formula; space group; system; method; near-Fermi-level density of states (DOS, window half-width ≈ 0.4 eV) [states/eV per atom]; DOS spin polarization near EF [%]; M_tot per cell [μB]; maximum site-projected spin moment [μB]
tetragonal CrFeRh14; P4/mmm; neutral Fe on the Rh site (site 2 of 5), 32-atom cell; DFT (r2SCAN); 1.123; 12.91; 13.66; 3.432